second transition state in the aqueous oxidation of the Si-Si bond of SiH(OH)2-SiH3 (a cluster model of silicon) by H2O2, 3 further explicit waters, etchant at 1 mol/L, multistep oxidation; at this point: Si-O forms, Si-Si breaks, O-O breaks and 2 H transfers / B3LYP-D4/C-PCM / Si–Si distance to the leaving group 2.438 Å / magnitude of the imaginary vibrational frequency 462 cm-1
zirconium–technetium neutral-atom pair in isolation, zero of energy at infinitely separated atoms, lowest electronic state obtained / scalar-relativistic PBE0 (remark: not checked against measurements) / interatomic potential energy U(r) at r = 1.3 Å 33.93 eV / interatomic potential energy U(r) at r = 1.4 Å 17.29 eV / interatomic potential energy U(r) at r = 1.5 Å 7.208 eV / interatomic potential energy U(r) at r = 1.6 Å 1.344 eV / interatomic potential energy U(r) at r = 1.8 Å -3.272 eV / interatomic potential energy U(r) at r = 2 Å -4.164 eV
gaseous HfO(OH), name: hydroxooxohafnium / ωB97M-V without VV10//ωB97X-D3(BJ) (remark: not checked against measurements) / mean static electronic polarizability ⟨α⟩ 11.5 Å^3
monoclinic (P21/c) ZrO2 with Y on 6.25% of the cation sites and compensating vacancies on 1.56% of the O sites, with the dopants filling adjacent cation planes in turn, normal to the polar phase's b axis, stress-free, Zr30Y2O63 cell / r²SCAN+rVV10 (remark: not checked against measurements) / energy difference from the polar Pca2_1 phase, E − E(Pca2_1) -27.5 meV per formula unit
splitting of chemisorbed WO₂F into adsorbed WOF and an oxygen adatom on Si-terminated WSi₂(112) with the tetragonal structure / r²SCAN+rVV10//rev-vdW-DF2 (remark: this method puts whole depositions too far uphill; the surface itself rearranges) / reaction energy relative to isolated adsorbed species, without coadsorbate interactions -0.01 eV
CNH₂(a) → CNH(a) + H(a) on Ti₅Si₃(0001)-Si/Ti / optB88-vdW//rev-vdW-DF2 (remark: the same calculation in rev-vdW-DF2 missed its lab check; the program warned about an electronic state; the barrier may be too low, as DFT didn't follow the whole path) / activation barrier relative to the adsorbed reactant 0.88 eV
magnesium oxide (MgO), substitutional S on the O site (SO), spin-polarized, total moment 0 μB at charge state +4 and 1 μB at charge state +3 / HISS + one-dimensional multiphonon theory with HSE06 coupling (remark: a lower electronic state was found; one charge is never the lowest (negative U); an unsure charge correction; one vibration describes it poorly; from an extrapolated curve; other routes probably dominate; such values missed their lab check badly, and real capture can be far faster) / direct multiphonon-emission cross section for conduction-band electron capture at 300 K, q = +4 5e-24 cm²
polar Pca2₁ phase of HfO₂ with 3.12 cat.% Sr and compensating vacancies on 1.56% of O sites, ε_xx = ε_yy = -1% referred to the polar phase's (111) plane, this phase's own lowest-energy orientation, one SQS realization, Hf₃₁SrO₆₃ / HSE06 on r²SCAN+rVV10 geometries (remark: not checked against measurements) / highest occupied electronic level measured from that of the polar Pca2_1 film, with energies lined up at the anions 0.00 eV / E_CBM − E_CBM(polar Pca21 film), aligned at the anions 0.00 eV
4L MoSe₂ (AbA BaB AcA CaC), stacking listed bottom to top, anions in uppercase / rev-vdW-DF2 (remark: not checked against measurements) / unit-cell parameter frozen at the single-layer value 3.294 Å / per-interface interlayer cohesive energy 22.86 meV/Å² / electrostatic potential offset between vacuum plateaus (top minus bottom) -54.7 mV / vertical electric polarisation P_2D (upwards taken as positive) -0.484 pC/m
Ti(0001) whose terrace holds 0.8 F atoms per nm², etch step *TiF + *F → TiF2(g) (the Ti is an adatom, and takes F from the terrace), simulation cell with a 1.19 nm² cross-section parallel to the surface / r²SCAN+rVV10 (remark: r2SCAN+rVV10's magnetism here may be an artefact) / Ti-F separation at the saddle point (bond formed in the reaction) 2.59 Å / Ti-F interatomic distance at the saddle point, shorter of two bonds the reaction breaks 2.94 Å / Ti-F distance at the transition state, a bond that the reaction breaks, longer of two 4.07 Å / ω_imag at the TS, lower bound on its absolute value 141 cm-1
vitreous SiO₂, reaction Si-O + CH3OH → Si-OCH3 + H-O of one molecule with one Si-O bond, for one 1.63 Å Si–O bond chosen for its low-energy transition state, attacked Si coordinated by 4 O, leaving O by 2 Si, Si–O–Si angle 125° / r²SCAN+rVV10 (remark: a learned potential made the glass) / ZPE correction to the energy of the reactant complex (relative to the isolated molecule and pristine glass) 0.09 eV / ZPE of the transition state minus that of the free gas and the empty glass -0.05 eV / change in zero-point energy on reaction (from the free molecule and the empty glass) 0.06 eV
osmium–gold neutral-atom pair in isolation, zero of energy at infinitely separated atoms, lowest electronic state obtained / scalar-relativistic MP2 (remark: not checked against measurements; lacks spin-orbit coupling, which matters here) / interatomic potential energy U(r) at r = 1.2 Å 126.2 eV / interatomic potential energy U(r) at r = 1.3 Å 79.75 eV / interatomic potential energy U(r) at r = 1.4 Å 50.33 eV / interatomic potential energy U(r) at r = 1.5 Å 31.57 eV / interatomic potential energy U(r) at r = 1.6 Å 19.56 eV / interatomic potential energy U(r) at r = 1.8 Å 6.427 eV
tetragonal tantalum trialuminide (TaAl₃) (space group I4/mmm, no. 139), D022 structure, in tension along [110], other stresses relaxed / PBEsol (remark: the same calculation in r2SCAN missed its lab check) / ideal tensile strength (first maximum of the true stress) 23.8 GPa
(101̄4) twin in WC-type MoP / PBEsol (remark: not checked against measurements; a lower structure may exist) / excess energy of the grain boundary per unit area 1.655 J m⁻²
elementary step SiI₂N(C(CH₃)(NCH₃))(CH₃)* → SiIN(C(CH₃)(NCH₃))(CH₃)* + I* on NiSi(111) with mixed Ni/Si termination / rev-vdW-DF2 (remark: not checked against measurements) / reaction energy relative to isolated adsorbed species, without coadsorbate interactions -0.38 eV
β-Si3N4(0001) with 6.0 NH2 and 6.0 NH per nm², reaction N-H* + Sn(NMe2)4 → N-Sn(NMe2)3* + HNMe2 (first ligand exchange), 1.50 nm² cell / transition-state theory on ωB97M-V//r²SCAN+rVV10 (remark: r2SCAN+rVV10 missed its lab check on barriers; a higher saddle may lie on the way) / log10[k(100 °C)/s⁻¹], starting from the adsorbed state -1.9 / log10[k(200 °C)/s⁻¹], starting from the adsorbed state 1.3 / log10[k(300 °C)/s⁻¹], starting from the adsorbed state 3.3 / log10[k(400 °C)/s⁻¹], starting from the adsorbed state 4.7